Calculated properties

At the rVV10 level, ordered MgVI$_{1.5}$Br$_{2.5}$ (#8) (remark: not the ground state) shows an energy of formation of -1.31 eV/atom.

At the GGA-PBEsol level, Al$_{7}$P$_{5}$As$_{2}$ (#160) shows a bulk modulus of 82 GPa.